DFT results

| formula | symmetry | system | functional | remark | result |
|---|---|---|---|---|---|
| Mg₂Ni₂Sc₃ | - | (110) film, ≈11-Å-thick layer with the outermost Mg substituted by Cd, indices in the ordered crystal's lattice basis | HSE06 | - | net magnetic moment μ 0.10 Bohr magnetons per atom |
| CoNiCuAl2 | P3m1 | Li substituting for Cu, 1 in 6 | SCAN+rVV10 | doubtful: it includes the strain energy of another functional's geometry | substitution energy E_sub 0.47 eV |
| CrIrCo2 | Cmcm | (010) surface, 8.8 Å film | PBEsol | doubtful | average nearest-neighbour interatomic distance 2.439 Å; separation of the film's two opposite outermost atomic planes 7.190 Å; minimum nearest-neighbour distance 2.416 Å |
| AlSCl | - | neutral Cl-on-S antisite in a sheet, 36-atom cell, from the pure elements | LDA | doubtful: it includes the strain energy of another functional's geometry | ΔEf 1.97 eV |
| Pt4NiCuAl9 | Cm | neutral Pt vacancy (site 1 of 4), 45-atom cell | AM05 | - | density of electronic states g(E) within roughly 0.4 eV on either side of the Fermi level 0.441 states/eV per atom |
| CN₃Nb₂Ta₂ | P3̄m1 | (112̄0) face, 6.1 Å thick film | PET-OMAD-S (machine-learned potential) | - | surface formation energy 2.46 J/m2 |
| AgAl₅Ga₂ | C2/m | - | optB86b-vdW | - | density of electronic states g(E) within roughly 0.4 eV on either side of the Fermi level 0.354 states/eV per atom |
| HfMoNiTi | - | (110) film, ca. 9 Å thick, outermost nickel exchanged for platinum | HSE06 | - | calculated Eg 0.00 eV |
| Al₄In₂N₃P₃ | P3m1 | Ge_Al defect (site 4 of 4), 1 in every 12 substituted | r2SCAN | doubtful | substitution energy E_sub 1.68 eV |
| C₅Si₇ | Pm | Liᵢ[0] defect, 24-site supercell, μ_C at the C-rich limit | TM | doubtful: it includes the strain energy of another functional's geometry | ΔEf 0.32 eV |
| Zr5SnGe2 | Fmmm | Sb substituting for Ge, 1 in 8 | PBEsol | - | substitution energy E_sub 0.40 eV |
| MoSiZr | Pnma | (001) face, 4.1 Å thick film | r2SCAN | - | average nearest-neighbour interatomic distance 2.580 Å; separation of the film's two opposite outermost atomic planes 2.507 Å; minimum nearest-neighbour distance 2.494 Å |
| rutile molybdenum dioxide | P4₂/mnm | (110) face, 9.8 Å thick film | r2SCAN | - | net magnetic moment μ 0.67 Bohr magnetons per atom |
| Cu₄Pt | - | (001) film, ca. 7 Å thick, outermost copper exchanged for cobalt | PBEsol | - | electron work function 5.05 eV |
| N₄Ti₂Zr | Cmcm | Sb_Ti defect, with 25% antimony | r2SCAN | - | density of electronic states g(E) within roughly 0.4 eV on either side of the Fermi level 0.130 states/eV per atom |
| PdTiZn₂ | F4̄3m | - | r2SCAN | - | density of electronic states g(E) within roughly 0.4 eV on either side of the Fermi level 0.459 states/eV per atom |